Q: What does DFT (r2SCAN) give for SrCd2Al3 (P6/mmm)?
A: The cell volume per atom is 22.5 Å3/atom.

Task: estimate the MS-PBEl result for LuScCS (R3m).
Answer: cell volume per atom 16.5 Å3/atom

Task: estimate the hybrid DFT (HSE06) result for MgYPdAg (F-43m) (remark: doubtful: it includes the strain energy of another functional's geometry).
Answer: enthalpy of formation -0.60 eV per atom

Task: estimate the r2SCAN+SOC result for TaNbW6 (Cmmm).
Answer: enthalpy of formation -0.06 eV per atom